Relaxed structures from a DFT study of interstitial O near the interface of orthorhombic HfO2(100) on amorphous SiO2

They can include metastable forms and reference structures, such as a clean host or a free molecule. Learned potentials proposed many of the starting structures, and made any amorphous part.

A periodic cell (Hf50O175Si37, charge +2), relaxed in r2SCAN:
262
Lattice="11.2608 0 0 0.0512 11.2991 0 0 0 25.829" pbc="T T T"
O 9.642 7.973 0.002
O 11.155 10.231 0.04
O 6.696 1.081 0.134
O 2.858 6.01 0.14
O 4.916 7.654 0.223
O 9.258 1.908 0.305
O 0.33 6.76 0.331
O 7.226 8.843 0.27
O 4.842 4.152 0.423
O 2.453 10.93 0.366
Hf 9.061 4.107 0.95
Hf 2.385 1.842 0.962
Hf 1.074 4.955 0.974
Hf 3.561 9.327 1.124
Hf 11.25 8.58 1.185
Hf 6.801 10.695 1.24
Hf 5.868 2.787 1.342
Hf 4.612 5.889 1.284
Hf 10.414 0.611 1.43
Hf 8.188 7.378 1.398
O 8.749 10.697 1.747
O 4.212 1.588 1.784
O 10.856 3.679 1.845
O 6.548 6.177 1.868
O 1.856 8.42 1.88
O 7.662 3.313 2.418
O 2.006 3.385 2.433
O 5.316 10.048 2.395
O 0.941 1.082 2.458
O 9.887 7.896 2.546
O 3.194 5.56 2.639
O 8.852 5.58 2.571
O 6.459 1.011 2.712
O 4.151 7.87 2.651
O 10.992 10.184 2.673
O 0.712 6.099 2.947
O 5.282 3.982 3.033
O 7.478 8.609 3.004
O 3.013 10.653 3.01
O 9.761 1.606 3.124
Hf 4.597 0.511 3.6
Hf 0.25 2.83 3.613
Hf 7.027 5.086 3.632
Hf 2.411 7.288 3.609
Hf 9.233 9.651 3.703
Hf 7.914 1.799 4.008
Hf 3.412 4.048 3.998
Hf 10.254 6.274 4.007
Hf 5.634 8.546 3.959
Hf 1.253 10.827 3.975
O 3.457 1.946 4.449
O 10.285 4.205 4.519
O 5.791 6.482 4.476
O 1.235 8.736 4.494
O 8.05 11.04 4.525
O 0.494 1.277 5.038
O 9.519 8.067 5.044
O 5.032 10.304 5.011
O 7.263 3.546 5.052
O 2.728 5.793 5.103
O 1.653 3.53 5.206
O 8.421 5.796 5.196
O 3.913 8.035 5.239
O 6.126 1.285 5.283
O 10.661 10.331 5.254
O 4.637 4.231 5.717
O 0.151 6.494 5.73
O 6.902 8.774 5.697
O 2.436 11.03 5.721
O 9.107 1.998 5.77
Hf 2.273 1.789 6.255
Hf 9.062 4.059 6.271
Hf 4.551 6.305 6.254
Hf 0.058 8.588 6.253
Hf 6.812 10.845 6.256
Hf 10.316 0.614 6.609
Hf 5.837 2.863 6.628
Hf 1.35 5.104 6.637
Hf 8.077 7.382 6.575
Hf 3.62 9.62 6.587
O 4.103 1.711 7.149
O 6.391 6.177 7.106
O 1.9 8.487 7.118
O 10.885 3.928 7.169
O 8.625 10.767 7.17
O 0.829 1.122 7.631
O 9.849 7.921 7.632
O 5.378 10.184 7.636
O 7.61 3.401 7.707
O 3.139 5.623 7.677
O 8.743 5.641 7.812
O 4.256 7.92 7.835
O 10.993 10.16 7.813
O 6.496 1.134 7.911
O 1.978 3.366 7.894
O 0.757 6.215 8.347
O 7.486 8.495 8.343
O 9.728 1.694 8.447
O 5.239 3.911 8.411
O 3.044 10.745 8.364
Hf 4.693 0.641 8.867
Hf 0.182 2.87 8.923
Hf 6.924 5.164 8.883
Hf 2.485 7.39 8.854
Hf 9.17 9.688 8.862
Hf 1.205 10.784 9.146
Hf 10.16 6.372 9.156
Hf 5.664 8.626 9.248
Hf 7.884 1.887 9.314
Hf 3.407 4.03 9.301
O 1.203 8.737 9.644
O 5.677 6.55 9.668
O 10.259 4.294 9.811
O 3.469 1.933 9.885
O 8.102 11.154 9.95
O 0.535 1.211 10.195
O 2.717 5.807 10.236
O 9.541 8.114 10.21
O 5.074 10.411 10.22
O 10.626 10.334 10.346
O 7.285 3.656 10.398
O 8.371 5.915 10.376
O 6.066 1.447 10.532
O 3.86 8.145 10.506
O 1.6 3.522 10.584
O 4.618 4.257 11.032
O 11.244 6.518 11.001
O 6.945 8.918 10.969
O 9.112 2.131 11.143
O 2.258 10.841 11.122
Hf 4.447 6.363 11.415
Hf 0.098 8.607 11.401
Hf 2.25 1.586 11.488
Hf 9.018 4.234 11.488
Hf 6.554 10.925 11.5
Hf 10.26 0.544 11.653
Hf 1.251 5.258 11.835
Hf 8.202 7.499 11.801
Hf 5.899 3.046 12.093
O 6.364 6.324 12.139
O 1.79 8.191 12.269
Hf 3.322 9.439 12.275
O 10.85 3.935 12.477
O 8.494 11.02 12.579
O 0.474 1.482 12.704
O 3.023 5.811 12.81
O 3.58 1.111 12.887
O 9.853 8.154 12.855
O 10.945 10.274 12.906
O 6.167 1.213 13.04
O 8.781 5.776 12.951
O 5.146 10.357 13.017
O 4.615 7.727 13.13
O 1.977 3.349 13.234
O 7.483 3.78 13.194
O 8.84 0.712 13.372
Si 0.379 2.918 13.446
O 7.283 8.248 13.517
O 4.628 3.46 13.603
Si 6.088 7.197 13.552
Si 4.842 0.522 13.738
O 0.818 5.824 13.763
Si 10.334 9.221 14.007
Si 7.83 5.126 14.131
O 2.707 9.87 14.125
Si 2.298 6.12 14.309
Si 3.233 3.537 14.382
O 6.496 5.991 14.596
O 0.348 8.677 14.798
O 11.059 2.738 14.883
O 9.191 9.592 15.087
O 2.939 4.906 15.172
O 2.587 7.447 15.151
Si 1.915 8.922 15.158
O 4.806 0.691 15.354
O 2.886 2.341 15.421
O 8.723 4.968 15.454
O 0.408 0.308 15.939
Si 11.062 1.778 16.19
Si 4.118 1.828 16.338
O 9.51 7.351 16.397
O 5.046 3.166 16.501
O 9.503 1.584 16.564
Si 9.202 8.937 16.602
Si 9.416 5.766 16.703
O 1.837 9.531 16.667
O 10.813 5.014 17.035
Si 0.601 10.476 17.12
O 0.591 2.623 17.315
O 7.485 3.102 17.26
O 10.451 9.674 17.349
O 7.78 9.147 17.39
Si 6.029 3.599 17.717
O 3.687 1.384 17.838
Si 8.674 2.186 17.814
Si 11.075 3.808 18.104
O 6.082 5.172 18.122
O 8.622 5.58 18.078
O 0.935 11.296 18.473
O 8.023 0.965 18.631
O 9.712 3.103 18.669
Si 7.073 8.918 18.866
O 5.556 2.756 19.011
Si 7.327 5.817 18.979
O 5.459 9.075 19.15
Si 4.248 1.859 19.311
O 0.706 4.314 19.32
O 7.303 7.386 19.273
O 1.279 6.906 19.656
Si 8.43 0.105 19.933
O 7.806 9.944 19.876
Si 0.344 10.944 19.937
O 10.012 0.002 20.013
O 4.698 0.554 20.125
O 0.526 9.361 20.066
O 3.283 2.68 20.348
Si 1.176 5.441 20.34
O 7.471 5.068 20.397
O 3.075 8.75 20.387
Si 1.546 8.236 20.546
Si 4.685 8.801 20.57
O 2.644 5.13 20.912
O 1.028 0.462 21.105
O 7.973 0.917 21.227
O 5.09 4.353 21.182
O 5.183 7.439 21.306
Si 3.573 3.92 21.389
O 0.175 5.515 21.62
Si 4.698 0.192 21.706
Si 6.59 4.627 21.672
O 5.074 9.92 21.685
O 1.087 7.927 22.08
O 7.239 3.284 22.267
O 3.282 0.451 22.392
Si 7.245 1.686 22.403
Si 1.704 0.66 22.535
O 5.752 1.089 22.539
O 6.49 5.78 22.813
Si 0.442 6.608 22.785
Si 5.46 7.03 22.847
O 3.369 3.689 22.995
O 1.399 2.126 23.162
O 4.07 6.704 23.609
O 1.234 10.878 23.643
O 10.347 6.755 23.65
O 6.156 8.224 23.722
O 8.101 1.406 23.759
O 1.59 6.178 23.831
Si 2.518 2.871 24.099
Si 2.801 6.933 24.603
O 3.358 1.795 24.968
Si 7.898 1.923 25.244
Si 10.138 6.424 25.23
O 2.608 8.449 25.161
Si 5.852 8.679 25.22
Si 1.135 11.07 25.224
O 1.865 3.581 25.475
O 10.634 4.775 25.508
O 7.399 3.421 25.616
O 5.177 10.103 25.616
O 0.586 1.24 25.758
O 8.598 5.881 25.797

A periodic cell (Hf50O175Si37, charge +1, net moment 1 μB), relaxed in r2SCAN:
262
Lattice="11.2608 0 0 0.0512 11.2991 0 0 0 25.829" pbc="T T T"
O 9.631 7.982 -0.001
O 11.149 10.236 0.027
O 6.696 1.08 0.135
O 2.855 6.02 0.172
O 4.921 7.65 0.21
O 9.261 1.904 0.299
O 0.319 6.76 0.328
O 7.224 8.844 0.266
O 4.844 4.137 0.427
O 2.438 10.92 0.386
Hf 2.405 1.843 0.933
Hf 9.066 4.112 0.937
Hf 1.075 4.949 0.928
Hf 3.535 9.291 1.067
Hf 11.245 8.582 1.17
Hf 6.799 10.691 1.24
Hf 5.876 2.786 1.345
Hf 4.611 5.88 1.27
Hf 10.423 0.614 1.426
Hf 8.191 7.382 1.393
O 8.752 10.698 1.746
O 4.223 1.587 1.78
O 10.858 3.682 1.835
O 6.547 6.18 1.867
O 1.843 8.418 1.888
O 7.674 3.316 2.414
O 2.018 3.398 2.424
O 5.32 10.052 2.393
O 0.947 1.091 2.453
O 9.893 7.9 2.544
O 8.857 5.585 2.566
O 4.15 7.883 2.635
O 6.47 1.01 2.716
O 3.24 5.568 2.669
O 10.998 10.189 2.666
O 0.727 6.096 2.948
O 5.298 3.962 3.047
O 7.481 8.615 3
O 3.017 10.665 3.027
O 9.768 1.609 3.12
Hf 4.595 0.509 3.586
Hf 0.265 2.838 3.595
Hf 7.03 5.09 3.624
Hf 2.413 7.294 3.593
Hf 9.238 9.658 3.692
Hf 5.63 8.553 3.943
Hf 7.921 1.804 4.002
Hf 3.421 4.05 3.999
Hf 10.266 6.275 3.994
Hf 1.26 10.834 3.966
O 3.469 1.948 4.453
O 10.292 4.21 4.513
O 5.797 6.488 4.473
O 1.242 8.742 4.498
O 8.06 11.045 4.525
O 0.504 1.286 5.029
O 9.526 8.072 5.039
O 5.042 10.311 5.01
O 7.272 3.554 5.052
O 2.732 5.801 5.111
O 1.663 3.535 5.203
O 8.427 5.804 5.19
O 3.92 8.044 5.232
O 10.662 10.338 5.243
O 6.143 1.292 5.294
O 4.647 4.237 5.721
O 0.154 6.499 5.727
O 6.908 8.781 5.69
O 2.441 11.034 5.727
O 9.115 2.007 5.765
Hf 2.288 1.792 6.248
Hf 4.557 6.315 6.246
Hf 0.068 8.595 6.238
Hf 6.823 10.848 6.25
Hf 9.066 4.069 6.26
Hf 10.327 0.623 6.593
Hf 5.847 2.869 6.629
Hf 1.358 5.112 6.627
Hf 8.083 7.391 6.563
Hf 3.638 9.628 6.58
O 6.398 6.187 7.102
O 1.908 8.508 7.122
O 4.115 1.722 7.159
O 10.891 3.934 7.158
O 8.631 10.781 7.171
O 0.84 1.125 7.613
O 9.852 7.934 7.627
O 5.393 10.194 7.637
O 7.62 3.411 7.709
O 3.148 5.628 7.674
O 8.751 5.653 7.807
O 4.266 7.93 7.831
O 11.002 10.162 7.79
O 6.514 1.136 7.928
O 1.982 3.372 7.893
O 0.76 6.228 8.336
O 7.491 8.512 8.339
O 9.741 1.702 8.436
O 5.248 3.923 8.412
O 3.074 10.751 8.363
Hf 2.492 7.394 8.843
Hf 9.178 9.695 8.847
Hf 4.718 0.646 8.88
Hf 0.178 2.891 8.904
Hf 6.928 5.183 8.877
Hf 10.162 6.402 9.149
Hf 1.231 10.768 9.107
Hf 7.895 1.905 9.32
Hf 3.414 4.036 9.293
Hf 5.673 8.647 9.258
O 1.211 8.726 9.646
O 5.676 6.563 9.667
O 10.284 4.338 9.801
O 3.494 1.941 9.903
O 8.206 11.173 10.016
O 0.564 1.21 10.146
O 2.712 5.809 10.225
O 9.535 8.138 10.218
O 5.104 10.434 10.232
O 10.68 10.328 10.3
O 7.29 3.679 10.394
O 8.373 5.941 10.368
O 6.109 1.469 10.549
O 3.855 8.155 10.508
O 1.594 3.521 10.578
O 4.609 4.264 11.026
O 11.246 6.545 10.996
O 6.931 8.91 10.975
O 9.176 2.198 11.089
O 2.259 10.845 11.101
Hf 4.442 6.365 11.408
Hf 0.086 8.617 11.404
Hf 10.266 0.561 11.517
Hf 2.238 1.591 11.47
Hf 9.021 4.261 11.468
Hf 6.586 10.943 11.553
Hf 1.232 5.255 11.815
Hf 8.181 7.504 11.825
Hf 5.896 3.063 12.094
O 6.351 6.269 12.139
Hf 3.325 9.452 12.249
O 1.769 8.237 12.288
O 10.835 3.957 12.48
O 8.39 0.386 12.623
O 0.42 1.501 12.647
O 2.988 5.825 12.785
O 3.476 1.092 12.933
O 9.847 8.16 12.865
O 10.77 10.372 12.876
O 8.771 5.765 12.957
O 5.112 10.368 13.02
O 8.115 10.462 13.028
O 6.048 1.257 13.07
O 4.614 7.693 13.136
O 1.946 3.352 13.232
O 7.504 3.743 13.196
Si 0.352 2.917 13.426
O 4.589 3.48 13.585
Si 6.073 7.124 13.566
O 7.278 8.147 13.559
O 0.786 5.841 13.741
Si 4.756 0.517 13.755
Si 10.254 9.283 13.996
Si 7.83 5.094 14.132
O 2.722 9.899 14.112
Si 2.264 6.142 14.282
Si 3.204 3.557 14.374
O 6.462 5.899 14.598
O 0.324 8.792 14.741
O 11.048 2.71 14.869
O 2.533 7.472 15.123
Si 1.893 8.961 15.119
O 2.911 4.935 15.152
O 9.172 9.578 15.157
O 4.743 0.686 15.375
O 2.857 2.38 15.435
O 8.727 4.957 15.459
O 0.383 0.295 15.953
Si 11.043 1.767 16.187
Si 4.085 1.845 16.345
O 9.543 7.327 16.423
O 5.029 3.173 16.508
O 9.48 1.583 16.555
Si 9.22 8.905 16.646
O 1.836 9.531 16.648
Si 9.416 5.745 16.713
O 10.805 4.985 17.053
Si 0.603 10.461 17.129
O 0.57 2.601 17.321
O 7.471 3.099 17.26
O 7.798 9.102 17.44
O 10.468 9.644 17.39
Si 6.016 3.6 17.722
O 3.657 1.402 17.847
Si 8.652 2.171 17.812
Si 11.058 3.78 18.123
O 6.078 5.17 18.142
O 8.614 5.569 18.086
O 0.951 11.274 18.484
O 7.995 0.946 18.621
O 9.691 3.076 18.679
Si 7.072 8.888 18.905
O 5.55 2.749 19.012
Si 7.33 5.798 19.004
O 5.453 9.027 19.155
Si 4.242 1.853 19.315
O 0.68 4.283 19.348
O 7.318 7.363 19.334
O 1.243 6.878 19.666
Si 8.414 0.1 19.93
O 7.772 9.945 19.909
Si 0.332 10.929 19.939
O 10.046 11.277 19.969
O 4.707 0.54 20.108
O 0.513 9.348 20.083
O 3.285 2.668 20.359
O 7.479 5.029 20.41
Si 1.157 5.416 20.361
O 3.058 8.712 20.363
Si 1.527 8.212 20.55
Si 4.664 8.764 20.571
O 2.632 5.11 20.915
O 0.981 0.464 21.113
O 7.991 0.936 21.22
O 5.083 4.36 21.168
O 5.157 7.41 21.317
Si 3.572 3.911 21.399
Si 4.684 0.169 21.689
Si 6.578 4.613 21.683
O 0.173 5.492 21.651
O 5.044 9.895 21.672
O 1.084 7.908 22.085
O 3.262 0.445 22.344
O 7.202 3.264 22.288
Si 7.237 1.666 22.408
Si 1.691 0.673 22.53
O 5.754 1.042 22.527
O 6.483 5.769 22.818
Si 0.443 6.596 22.81
Si 5.441 7.012 22.863
O 3.394 3.673 23.002
O 1.399 2.148 23.132
O 4.064 6.682 23.633
O 1.234 10.892 23.642
O 10.34 6.76 23.656
O 6.152 8.217 23.713
O 8.095 1.387 23.761
O 1.59 6.18 23.858
Si 2.527 2.853 24.1
Si 2.798 6.946 24.639
O 3.324 1.741 24.943
O 2.621 8.475 25.142
Si 7.899 1.918 25.245
Si 10.129 6.43 25.24
Si 5.856 8.681 25.212
Si 1.139 11.073 25.225
O 1.88 3.578 25.464
O 10.623 4.775 25.49
O 7.405 3.419 25.605
O 5.184 10.105 25.603
O 0.584 1.242 25.755
O 8.586 5.886 25.795

A periodic cell (Hf50O175Si37, charge +1, net moment 1 μB), relaxed in r2SCAN:
262
Lattice="11.2608 0 0 0.0512 11.2991 0 0 0 25.829" pbc="T T T"
O 9.622 7.988 -0.001
O 11.149 10.236 0.016
O 6.692 1.087 0.13
O 2.848 6.028 0.157
O 4.908 7.659 0.211
O 9.257 1.916 0.31
O 0.314 6.767 0.321
O 7.213 8.85 0.273
O 4.832 4.14 0.42
O 2.432 10.928 0.39
Hf 2.395 1.845 0.934
Hf 9.061 4.12 0.94
Hf 1.069 4.959 0.93
Hf 3.526 9.303 1.081
Hf 11.238 8.587 1.167
Hf 6.792 10.701 1.242
Hf 5.865 2.794 1.342
Hf 4.6 5.884 1.265
Hf 10.419 0.614 1.42
Hf 8.182 7.386 1.395
O 8.744 10.699 1.743
O 4.214 1.591 1.781
O 10.855 3.69 1.832
O 6.537 6.182 1.863
O 1.834 8.423 1.892
O 0.941 1.09 2.442
O 7.664 3.321 2.41
O 2.011 3.396 2.428
O 5.32 10.054 2.405
O 9.887 7.904 2.542
O 8.847 5.59 2.567
O 4.142 7.886 2.642
O 6.46 1.017 2.711
O 3.222 5.569 2.655
O 10.991 10.191 2.661
O 0.717 6.101 2.942
O 5.287 3.971 3.039
O 7.474 8.608 3.01
O 3.015 10.666 3.022
O 9.761 1.613 3.11
Hf 4.593 0.511 3.59
Hf 0.257 2.838 3.592
Hf 7.02 5.093 3.624
Hf 2.404 7.294 3.595
Hf 9.229 9.659 3.691
Hf 7.914 1.81 3.994
Hf 3.412 4.053 3.994
Hf 10.259 6.278 3.993
Hf 5.622 8.554 3.953
Hf 1.256 10.832 3.961
O 3.474 1.95 4.46
O 10.289 4.216 4.503
O 5.787 6.49 4.473
O 1.239 8.742 4.501
O 8.048 11.047 4.521
O 0.501 1.28 5.01
O 7.26 3.553 5.04
O 9.516 8.073 5.039
O 5.031 10.315 5.028
O 2.725 5.799 5.101
O 1.66 3.529 5.204
O 8.421 5.803 5.193
O 3.909 8.047 5.244
O 10.658 10.332 5.235
O 6.131 1.292 5.291
O 9.113 2.014 5.74
O 4.636 4.238 5.718
O 0.156 6.503 5.721
O 6.896 8.784 5.698
O 2.442 11.031 5.72
Hf 2.291 1.787 6.25
Hf 4.544 6.314 6.247
Hf 0.059 8.595 6.235
Hf 9.065 4.067 6.256
Hf 6.81 10.853 6.253
Hf 10.317 0.626 6.571
Hf 5.827 2.865 6.629
Hf 1.349 5.103 6.624
Hf 8.074 7.39 6.564
Hf 3.632 9.635 6.598
O 10.891 3.939 7.141
O 6.386 6.194 7.099
O 1.895 8.531 7.141
O 4.098 1.724 7.201
O 8.623 10.78 7.151
O 0.828 1.114 7.573
O 9.846 7.927 7.623
O 7.603 3.417 7.68
O 3.134 5.63 7.667
O 5.397 10.194 7.682
O 8.747 5.655 7.818
O 4.257 7.931 7.843
O 10.98 10.157 7.792
O 6.484 1.141 7.928
O 1.978 3.364 7.909
O 0.757 6.245 8.322
O 7.486 8.508 8.339
O 9.735 1.722 8.372
O 5.237 3.94 8.403
O 3.068 10.768 8.365
Hf 2.478 7.384 8.833
Hf 9.165 9.699 8.833
Hf 4.714 0.628 8.934
Hf 0.174 2.86 8.902
Hf 6.917 5.192 8.87
Hf 10.172 6.412 9.147
Hf 1.209 10.787 9.098
Hf 7.899 1.911 9.28
Hf 3.419 4.01 9.314
Hf 5.669 8.667 9.27
O 5.696 6.595 9.691
O 1.209 8.716 9.688
O 10.345 4.371 9.784
O 8.192 11.187 9.932
O 3.529 1.939 9.992
O 0.619 1.216 10.085
O 2.721 5.795 10.217
O 9.55 8.142 10.228
O 7.287 3.693 10.341
O 10.644 10.345 10.321
O 5.02 10.415 10.343
O 8.387 5.944 10.375
O 3.826 8.159 10.506
O 6.164 1.438 10.58
O 1.609 3.502 10.595
O 6.947 8.914 10.947
O 9.211 2.193 10.979
O 4.668 4.295 11.011
O 0.054 6.583 11.005
O 2.219 10.823 11.026
Hf 9.049 4.239 11.418
Hf 4.443 6.364 11.411
Hf 0.063 8.673 11.398
Hf 2.149 1.547 11.475
Hf 9.952 0.425 11.639
Hf 6.728 10.933 11.649
Hf 1.223 5.217 11.791
Hf 8.161 7.499 11.801
Hf 5.919 3.019 12.065
Hf 3.499 9.599 12.088
O 6.327 6.289 12.206
O 1.876 8.346 12.333
O 10.828 3.967 12.452
O 0.249 1.445 12.615
O 8.438 11.1 12.576
O 2.986 5.798 12.77
O 3.413 0.784 12.907
O 7.917 3.099 12.879
O 9.829 8.078 12.856
O 10.918 10.216 12.896
O 8.624 5.642 12.986
O 6.027 1.23 13.061
O 4.583 7.756 13.095
O 5.21 10.298 13.126
O 1.869 3.216 13.226
Si 0.249 2.854 13.389
O 4.438 3.279 13.461
O 7.269 8.27 13.481
Si 6.049 7.262 13.56
O 0.792 5.81 13.726
Si 4.77 0.475 13.762
O 7.054 3.81 13.856
O 2.536 9.734 13.938
Si 10.253 9.19 13.99
Si 3.13 3.44 14.34
Si 7.767 5.282 14.325
Si 2.272 6.068 14.271
O 6.441 6.166 14.73
O 0.252 8.593 14.796
O 10.967 2.742 14.854
O 2.905 4.837 15.107
O 2.543 7.385 15.144
Si 1.819 8.828 15.091
O 9.15 9.569 15.104
O 4.743 0.666 15.381
O 2.834 2.308 15.457
O 8.73 5.147 15.581
O 0.436 0.359 15.909
Si 11.035 1.802 16.17
Si 4.098 1.834 16.352
O 5.037 3.171 16.492
O 1.84 9.553 16.549
O 9.495 1.553 16.587
O 9.566 7.431 16.582
Si 9.21 9.012 16.647
Si 9.467 5.852 16.846
O 10.852 5.062 17.11
Si 0.642 10.52 17.076
O 7.491 3.116 17.237
O 0.571 2.65 17.288
O 10.473 9.774 17.334
O 7.788 9.229 17.435
Si 6.035 3.616 17.699
Si 8.661 2.188 17.817
O 3.689 1.401 17.859
Si 11.077 3.808 18.133
O 6.123 5.19 18.109
O 8.683 5.59 18.211
O 1.024 11.283 18.451
O 7.979 0.994 18.651
O 9.706 3.099 18.669
Si 7.066 8.957 18.896
O 5.562 2.792 19.003
Si 7.331 5.838 19.022
O 5.449 9.091 19.167
Si 4.268 1.877 19.321
O 7.298 7.416 19.269
O 0.704 4.264 19.372
O 1.251 6.875 19.66
O 10.031 0.013 19.896
Si 8.445 0.13 19.933
O 7.792 9.978 19.922
Si 0.365 10.938 19.895
O 0.519 9.35 20.021
O 4.753 0.576 20.12
O 3.292 2.683 20.354
O 7.446 5.105 20.445
Si 1.163 5.419 20.371
O 3.057 8.716 20.369
Si 1.52 8.219 20.534
Si 4.663 8.789 20.579
O 2.638 5.125 20.93
O 1.006 0.441 21.097
O 8.065 0.952 21.247
O 5.082 4.355 21.188
O 5.178 7.435 21.314
Si 3.568 3.916 21.41
O 0.168 5.506 21.649
Si 4.705 0.196 21.698
Si 6.568 4.633 21.71
O 5.029 9.916 21.687
O 1.044 7.936 22.063
O 3.281 0.494 22.339
O 7.224 3.282 22.279
Si 7.273 1.684 22.411
Si 1.702 0.679 22.52
O 5.794 1.05 22.528
Si 0.424 6.62 22.802
O 6.456 5.778 22.853
Si 5.433 7.037 22.868
O 3.381 3.679 23.009
O 1.387 2.152 23.119
O 4.043 6.723 23.619
O 1.256 10.895 23.634
O 10.323 6.77 23.652
O 6.146 8.239 23.718
O 8.118 1.41 23.77
O 1.577 6.216 23.845
Si 2.509 2.855 24.1
Si 2.784 6.97 24.637
O 3.307 1.741 24.939
Si 10.12 6.437 25.238
O 2.605 8.494 25.152
Si 5.845 8.692 25.22
Si 1.141 11.075 25.218
Si 7.898 1.93 25.253
O 1.866 3.582 25.464
O 10.616 4.784 25.488
O 7.398 3.429 25.607
O 5.175 10.117 25.613
O 0.577 1.243 25.744
O 8.578 5.892 25.795
